{"formula": "SiSe2", "sg": "P-3m1, no. 164", "xc": "SCAN0", "calculated band-gap energy [eV]": 1.84, "experiment": "SiSe2 (phase not stated): band gap 2.4 eV"}
{"formula": "SnHgAgLiS3Te", "sg": "Cc, no. 9", "xc": "r2SCAN meta-GGA", "atomic volume [Å³ per atom]": 25.9}
{"formula": "sodium ruthenium iron phosphide (NaRuFeP2)", "sg": "F222, no. 22", "case": "F222-type ordering", "xc": "r2SCAN meta-GGA", "ΔEf [eV atom⁻¹]": -0.53}
{"formula": "Fe3PtNi2 intermetallic", "sg": "Cmmm, no. 65", "xc": "DFT (PBEsol)", "magnetic moment per atom [μB/atom]": 1.60}